Computed values

compound; symmetry; functional; result
Ge4TeSe3; R3m; PBEsol; "unit-cell parameter a 7.977 angstrom; c 10.08 angstrom; crystallographic density Dx 5.875 g/cm^3; mean distance to the closest neighbouring atom 2.677 angstrom; shortest Ge–neighbor distance in the first coordination shell 2.656 angstrom; first-shell Ge bond distance (max.) 3.059 angstrom"
Ru3Ir2Co; C2/m; PBEsol; "unit-cell parameter a 8.796 angstrom; unit cell dimension b 2.659 angstrom; c 7.430 angstrom; crystallographic density Dx 15.79 g/cm^3; mean distance to the closest neighbouring atom 2.597 angstrom; β (conventional cell) 115.4 deg"